Computed values

| compound | space group | system | method | remark | result |
|---|---|---|---|---|---|
| orthorhombic C1 Hf4 N3 | Cmmm | - | DFT (LDA) | - | electronic density of states near the Fermi level (within about 0.4 eV) 0.248 states/eV per atom |
| orthorhombic Ge1 O8 Si1 Sn2 | Immm | - | DFT (r2SCAN) | - | electron band mass 0.26 m₀ |
| monoclinic ordered Sb$_{2}$S$_{1.5}$Te$_{1.5}$ | C2/m | - | DFT-PBEsol | - | cell volume per atom 27.8 A^3/atom |
| monoclinic ordered Mg$_{0.5}$Zn$_{0.5}$O | C2/m | Ag-on-Zn substitution (site 2 of 2), 1 out of 9 | DFT-PBEsol | - | total spin magnetic moment of the cell 1 μB; highest spin magnetic moment among all atomic sites 0.358 μB |
| In3PSb2 | P3m1 | - | PET-OMAD-S (machine-learned potential) | without LO-TO splitting | highest Γ-point phonon frequency 291 cm-1 |
| orthorhombic PtSi | Pnma | (001) surface, 6.0 Å film | DFT-PBE | - | mean nearest-neighbor separation 2.430 Å; separation of the film's two opposite outermost atomic planes 4.924 Å; shortest interatomic distance 2.408 Å |
| GaAl3P4 | Cc | C substituting for P (site 2 of 4), 6.25% C | DFT-PBEsol | - | calculated widest DOS gap near the Fermi level E$_{F}$ 1.280 eV; calculated electronic gap between occupied and empty levels 0.000 eV |
| Te2 W1 | - | two-dimensional (2D) nanosheet | DFT-PBEsol | - | lattice parameter a 3.487 Å; mean nearest-neighbor separation 2.708 Å; thickness excluding van der Waals radii 3.622 Å; average nearest-neighbor distance around Te (CN = 3) 2.708 Å |
| CoAgAs4 | R-3m | (11-20) surface, 4.2 Å film | DFT-PBE | - | mean nearest-neighbor separation 2.403 Å; separation of the film's two opposite outermost atomic planes 2.518 Å; shortest interatomic distance 2.327 Å |
| HfSn3S8 | - | sheet | optB88-vdW | - | electron affinity (EA) 6.12 eV |
| rhombohedral ordered Mg$_{0.2}$Zn$_{0.8}$O | R3m | - | MACE-MPA-0+D3(BJ) (machine-learned potential) | - | bulk modulus B 136 GPa |
| zinc-blende BP | F-43m | (110) surface, 14.4 Å film | DFT (r2SCAN) | doubtful: it includes the strain energy of another functional's geometry | surface energy σ 2.10 J/m^2 |